Hf2Fe5SiB2 (P4/mbm, tetragonal) by r²SCAN → states at the Fermi level 0.42 per eV per atom
Sr2CaPd2Pt7 (R-3m, rhombohedral) by r²SCAN → field gradient Vzz (Sr) 0.15 ×10²¹ V/m², field gradient's asymmetry (Sr) 0.00, quadrupole coupling size (Sr) 1.13 MHz, highest NQR line (Sr) 0.188 MHz, field gradient Vzz (Ca) 2.68 ×10²¹ V/m², field gradient's asymmetry (Ca) 0.00
BaAuIn (P-62m, hexagonal) by r²SCAN → formation energy -0.7 eV per atom
C4H12Cl4Se2Te (P21/c, monoclinic) by r2SCAN+rVV10 → elastic constant (C46) 1.7 GPa